Simulation summary

crystal, symmetry, system, experiment, method, remark, computed band gap E_g [eV]
Y6WO12, R-3, "+3% biaxial strain in the (11-20) plane, other dimensions held", -, HISS+SOC, -, 5.26
Y3InC, Pm-3m, -, -, DFT (LDA), -, 0.00
La₂Pd₃NiAl₂, P3m1, -, -, OFR2, -, 0.00
rutile SnO2, P42/mnm, -, band gap 3.5 eV (rutile), r2SCAN+SOC, -, 1.80
ReTiMo₂Te₈, Pmm2, -, -, DFT-r2SCAN, -, 0.00
KBiO₂, C2/c, +1% biaxial strain parallel to (010), -, B1WC, -, 2.77
Hf₄PtZn, P4/mmm, -, -, DFT-r2SCAN, -, 0.00
Mg₂Zn₂SeTe₃, P4̄m2, -, -, DFT-HSE06, -, 2.53
RhPt₅, C2/m, -, -, HSE03, -, 0.00
WRu, Pmma, in the WPt lattice, "unstrained WRu (phase not stated): band gap 0 eV (a metal, no gap)", DFT-r2SCAN, -, 0.00
MgTi₂O₄, Fd3̄m, uniaxially strained by +2% along [001], -, DFT-HSE06, -, 0.00
GaBP₂, P4̄m2, "(110)-plane biaxial strain: +2.4%, cell clamped out of plane", -, WC, doubtful: the gap is so narrow that the bands may be crossed or inverted, 0.13